Calculations on the (11-2) surface plane of monoclinic Ni21B20 (C2/m) (non-spin-polarized) with DFT (r2SCAN) yield a work function of 5.25 eV.

Calculations on the (131) surface of GdNi4Al (Cmmm) with DFT (r2SCAN) yield a work function of 4.07 eV.

With DFT (r2SCAN), we obtain for the (010) surface of Mo2CS2 (Cmcm) a work function of 5.10 eV.

Calculations on the (171) surface of Mg3In4 (Cmmm) with r²SCAN+rVV10 yield a work function of 3.87 eV.